Calculated properties

Formula & Symmetry & Case & Theory & Remark & Result \\
\hline
rhombohedral AsSeCl & R3m, no. 160 & - & r2SCAN+D3(BJ) & without LO-TO splitting & top zone-centre optical mode 284 cm^-1 \\
cubic ordered Zr$_{0.5}$Ti$_{0.5}$Cl$_{3}$ & Fm$\bar{3}$m, no. 225 & - & DFT (LDA) & not the ground state & total magnetic moment per atom 0.19 μ_B/atom \\
trigonal Y$_{2}$ZrN$_{3}$ & P$\bar{3}$m1, no. 164 & at 4 GPa & DFT-HSE06 & without LO-TO splitting & top zone-centre optical mode 534 cm^-1 \\
hexagonal Al$_{2}$InP$_{3}$ & P6$_{3}$22, no. 182 & - & vdW-DF3-opt2 & - & calculated E$_{gap}$ 0.00 eV \\
orthorhombic Cd$_{4}$SSe$_{2}$Te & Amm2, no. 38 & - & rev-vdW-DF2 & doubtful: it includes the strain energy of another functional's geometry & ΔH$_{f}$ -0.52 eV atom⁻¹ \\
Zr3SnH & Pm-3m & on the lattice of Ti3SnH & DFT-PBEsol & - & density of states within about 0.2 eV of the Fermi energy 0.921 states/eV per atom; free-carrier plasma energy averaged over all directions 5.699 eV; (ρλ)_avg over directions 6.829 10⁻¹⁶ Ω m² \\
cubic Cs$_{2}$RbAlCl$_{6}$ & Fm$\bar{3}$m, no. 225 & - & PBEsol+D3(BJ) & - & average ε$_{∞}$ 2.692; static refractive index n(0) averaged over directions 1.641; Δn (n$_{e}$ − n$_{o}$) 0.000 \\
tetragonal CuInSnTe$_{4}$ & I$\bar{4}$, no. 82 & - & DFT-HSE06 & - & lowest ω$_{opt}$(Γ) (< 0 if imaginary) 49.65 cm^-1 \\
MoW5Co2 & P-4m2 & - & HSE12s & - & calculated E$_{gap}$ 0.00 eV \\
rhombohedral AlBN$_{2}$ & R3m, no. 160 & at 3 GPa & DFT-HSE06 & - & calculated E$_{gap}$ 4.52 eV \\
tetragonal Ca$_{2}$MgNSb & P4/mmm, no. 123 & - & PET-OMat-S (machine-learned potential) & - & lowest ω$_{opt}$(Γ) (< 0 if imaginary) 65.64 cm^-1 \\
trigonal MoVN & P3m1, no. 156 & - & WC & - & V/N 11.3 Å3/atom \\
tetragonal B$_{4}$P$_{2}$AsSb & P$\bar{4}$m2, no. 115 & - & HISS & - & K$_{0}$ 155 GPa \\
hexagonal LuAuSi & P6$_{3}$mc, no. 186 & - & DFT-HSE06 & - & density of states within about 0.2 eV of the Fermi energy 0.178 states/eV per atom; isotropic shear modulus μ (Hill approximation) 60.55 GPa; Hill-averaged Young's modulus 153.7 GPa; elastic constant C$_{11}$ 217.5 GPa; elastic constant C$_{12}$ 99.17 GPa; elastic constant C$_{13}$ 73.35 GPa \\
tetragonal MnFe$_{2}$Pt & I4/mmm, no. 139 & - & DFT-PBEsol & not the ground state & total magnetic moment per atom 2.16 μ_B/atom \\
monoclinic ZnC$_{4}$H$_{4}$Se$_{2}$S$_{2}$ & C2, no. 5 & - & DFT-PBEsol & - & K$_{0}$ 17 GPa \\